[r2SCAN] Si (elemental silicon), lithium–gold complex (Liᵢ–Au(Si)), lowest formation energy configuration for each q (remark: the spin is unsure): relaxation volume in charge state 0 = 8.9 Å³, strain derivative of the formation energy in charge state 0 under tensile biaxial strain in the (001) plane = -68 meV/%, rate of change of the formation energy with uniaxial-stress tensile strain along [110], q = 0, lowest value over orientations = -60 meV/%, strain derivative of the defect formation energy for uniaxial stress along [110] (tensile strain positive), charge state 0, maximum over defect orientations = -3 meV/%
[HSE06] alpha-aluminum(III) oxide (R3̄c), oxygen–lanthanum complex (Oᵢ–La(Al)), lowest formation energy configuration for each q (remark: not checked against measurements): ΔV_rel (q = -2, E_F = E_V) = 28.7 Å³, defect relaxation volume in charge state -2 at E_F = E_CBM = 12.3 Å³, rate of change of the formation energy with equibiaxial tensile strain in (001), charge -2, Fermi level at the top of the valence band = -1093 meV/%, strain derivative of the defect formation energy for uniaxial stress along [100] (tensile strain positive), charge state -2, E_F at the VBM, minimum over defect orientations = -408 meV/%, upper limit over orientations of the formation energy vs. tensile strain slope, uniaxial stress along [100], charge -2, Fermi energy at the valence band edge = -362 meV/%
[r2SCAN] AlN (aluminium nitride), nitrogen–hafnium complex (Nᵢ–Hf(Al)), lowest formation energy configuration for each q (remark: not checked against measurements): relaxation volume in charge state 0 = 17.1 Å³, strain derivative of the formation energy in charge state 0 under tensile biaxial strain in the (001) plane = -505 meV/%, rate of change of the formation energy with uniaxial-stress tensile strain along [100], q = 0, lowest value over orientations = -187 meV/%, strain derivative of the defect formation energy for uniaxial stress along [100] (tensile strain positive), charge state 0, maximum over defect orientations = -177 meV/%
[DD-r2SCAN] GaN (gallium mononitride), vacancy–manganese complex (VN–MnGa), lowest formation energy configuration for each q (remark: not checked against measurements): ΔV_rel (q = -1, E_F = E_V) = -1.3 Å³, defect relaxation volume in charge state -1 at E_F = E_CBM = -7.3 Å³, rate of change of the formation energy with equibiaxial tensile strain in (001), charge -1, Fermi level at the top of the valence band = 65 meV/%, strain derivative of the defect formation energy for uniaxial stress along [100] (tensile strain positive), charge state -1, E_F at the VBM, minimum over defect orientations = -28 meV/%, upper limit over orientations of the formation energy vs. tensile strain slope, uniaxial stress along [100], charge -1, Fermi energy at the valence band edge = 47 meV/%
[HSE06] 4H-carborundum, titanium–oxygen complex (TiSi–OC), lowest formation energy configuration for each q (remark: not checked against measurements): ΔV_rel (q = +2, E_F = E_V) = 2.6 Å³, defect relaxation volume in charge state +2 at E_F = E_CBM = 3.3 Å³, rate of change of the formation energy with equibiaxial tensile strain in (001), charge +2, Fermi level at the top of the valence band = -196 meV/%, strain derivative of the defect formation energy for uniaxial stress along [100] (tensile strain positive), charge state +2, E_F at the VBM, minimum over defect orientations = -99 meV/%, upper limit over orientations of the formation energy vs. tensile strain slope, uniaxial stress along [100], charge +2, Fermi energy at the valence band edge = -35 meV/%
[DD-r2SCAN] alpha-quartz SiO2 (P3221), Zr on Si's site next to a vacancy of O, in its lowest form at each charge (remark: not checked against measurements): relaxation volume in charge state 0 = 16.3 Å³, strain derivative of the formation energy in charge state 0 under tensile biaxial strain in the (001) plane = -67 meV/%, rate of change of the formation energy with uniaxial-stress tensile strain along [100], q = 0, lowest value over orientations = -63 meV/%, strain derivative of the defect formation energy for uniaxial stress along [100] (tensile strain positive), charge state 0, maximum over defect orientations = 12 meV/%